Computed values

We ran r2SCAN+rVV10 on K(NH3)2S (C2/c) and found that its interband ε_2 at 0.5 eV is 0.01, its interband ε_2 at 0.75 eV is 0.00, its interband ε_2 at 1 eV is 0.00, its interband ε_2 at 1.25 eV is 0.00, its interband ε_2 at 1.5 eV is 0.00 and its interband ε_2 at 2 eV is 0.00.

When BiZn₂CaSb (P3m1) is calculated with r2SCAN+rVV10, the interband ε_2 at 3 eV is 30 and the interband ε_2 at 5 eV is 8.7.